{"formula": "4H-silicon carbide", "sg": "No. 186", "case": "Se_C, at the h site of C, total magnetic moment 1 μ_B for q = +1 and 0 μ_B for q = 0", "xc": "HSE06 + one-dimensional multiphonon theory", "remark": "from an extrapolated curve; near or past the s-wave limit, so it only shows fast capture; such values missed their lab check badly, and real capture can be far faster", "direct nonradiative multiphonon electron capture cross section at T = 300 K, initial charge state +1 [cm²]": 3.3e-13, "direct nonradiative multiphonon electron capture cross section at T = 150 K, initial charge state +1 [cm²]": 6.4e-13, "direct nonradiative multiphonon electron capture cross section at T = 450 K, initial charge state +1 [cm²]": 2.2e-13, "nonradiative electron capture coefficient at 300 K, direct multiphonon emission, for a center initially in charge state +1 [cm³/s]": 6.5e-06, "local Arrhenius activation energy of the electron-capture cross-section σ_n at about 300 K, trap charge +1 before capture [eV]": -0.02}
{"formula": "silicon-I", "case": "Pd_Si, μ_tot(q = +1) = 1 μB, μ_tot(q = 0) = 0 μB", "xc": "DD-r2SCAN + one-dimensional multiphonon theory with HSE06 coupling", "remark": "the spin is unsure; the carrier changes its orbital on the way; from an extrapolated curve; such values missed their lab check badly, and real capture can be far faster", "hole capture cross-section σ_p at 300 K via direct multiphonon emission, defect charge q = 0 before capture [cm²]": 1.7e-15}